{"compound": "tin(II) sulfate", "space_group": "Pnma, no. 62", "method": "r2SCAN meta-GGA", "density ρ [g/cm³]": 3.99, "energy relative to competing phases [meV/atom]": 45, "cohesive energy [eV per atom]": 4.39, "measured": "density 4.15 g/cm³ (experimental, not X-ray)"}
{"compound": "In3O2", "space_group": "R-3m, no. 166", "method": "r2SCAN meta-GGA", "G [GPa]": 23, "Young's modulus E [GPa]": 60}
{"compound": "Cu3Y3O8", "space_group": "Cmc2_1, no. 36", "method": "r²SCAN+U", "density ρ [g/cm³]": 5.15}
{"compound": "PbIn3Ni4Zr4Li3", "space_group": "R3m, no. 160", "system": "temperature: 300, bands: hse06, carriers: electrons, doping: 19", "method": "AMSET without the carriers' screening of phonons (r²SCAN's bands fitted to HSE06's, with spin-orbit coupling)", "Seebeck coefficient calculated with AMSET at 300 K and an electron concentration of 10¹⁹ cm⁻³ [μV K⁻¹]": -385, "n-type PF_max at 300 K calculated with AMSET [μW/(cm K²)]": 43.4, "AMSET power factor at 300 K and optimal electron doping along the most favourable axis [μW/(cm K²)]": 55.2, "best-to-worst-axis S²σ ratio at 300 K from AMSET, at the electron concentration that maximizes the best-axis S²σ": 2.9, "zT_max (n-type, 300 K, assumed κ_lat)": 0.83}